baddeleyite-type HfO2, oxygen interstitial neighboring a tin-on-hafnium substitution (O_i–Sn_Hf), charge +1, C1 symmetry, local vibrational mode: the only one, mainly a stretch of O-O
functional: HSE06 at r²SCAN's lattice
remark: its lab check passed, but had no case like this
harmonic wavenumber: 1065 cm^-1

gaseous LaI2⁺, singlet, cation of: lanthanum diiodide
functional: ωB97X-D3(BJ)
ω_1 (harmonic, 3 modes in ascending order): 46 cm^-1
ω_2 (harmonic, 3 modes in ascending order): 236 cm^-1
ω_3 (harmonic, 3 modes in ascending order): 254 cm^-1

hydroxylated α-Al2O3(0001), with 15.3 bridging OH per nm², loss peak (mostly the O-H stretch of OH bonded to two Al; the higher in wavenumber of 2 such) in the infrared difference spectrum (after less before, reacting groups only, field normal to the surface, 20 cm-1 line width) of the step O-H* + HfI4 → O-HfI3* + HI, 1.4 nm² cell
functional: r²SCAN+rVV10
remark: such values missed their lab check in r2SCAN+rVV10; the product may have lower forms
harmonic wavenumber: 3865 cm^-1

β-Si3N4(0001) with 6.0 NH2 and 6.0 NH per nm², band of the Si-N stretch of NH2 bonded to Hf and Si (mixed with the motion of the slab's own bonds; 4 modes per cell) at the reacting site before the step N-HfCl3* + NH3 → N-HfCl2(NH2)* + HCl (earlier: HfCl4 binds at N-H and loses Cl as HCl), 1.5 nm² cell
functional: r²SCAN+rVV10
remark: such values missed their lab check in r2SCAN+rVV10
intensity-weighted centroid of the harmonic frequencies: 798 cm^-1
harmonic frequency of the deuterated isotopologue (D replacing H): 781 cm^-1

Si(100)-(2×1):H with one H bonded to each Si of every dimer, loss peak (mostly the Si-H stretch of SiH bonded to three Si) in the infrared difference spectrum (after less before, reacting groups only, field normal to the surface, 20 cm-1 line width) of the step Si-H* + SiCl4 → Si-SiCl3* + HCl, 1.2 nm² cell
functional: r²SCAN+rVV10
remark: the product may have lower forms
harmonic wavenumber: 2160 cm^-1

otherwise H-covered 3C-SiC(001)-2×1, band of the Si-H stretch of SiH bonded to two C and Si (one mode per cell) at the reacting site after the step C2H2(g) → C2H2* (at the two atoms of one dimer (bare Si and bare Si)), 1.5 nm² cell
functional: PBEsol
remark: the product may have lower forms
harmonic wavenumber: 2093 cm^-1

c-In2O3, carbon-on-oxygen substitution neighboring an aluminum-on-indium substitution (C_O–Al_In), charge +4, C1 symmetry, local vibrational mode: the highest of 7 found about its light atoms, mainly a stretch of O-C
functional: PBEsol at r²SCAN's lattice
remark: its lab check passed, but had no case like this; further local modes may be missing
harmonic wavenumber: 1351 cm^-1

C [Fd-3m], hydrogen interstitial neighboring substitutional beryllium (H_i–Be_C), charge -1, Cs symmetry, local vibrational mode: the highest of 3
functional: RPBE at r²SCAN's lattice
harmonic wavenumber: 2737 cm^-1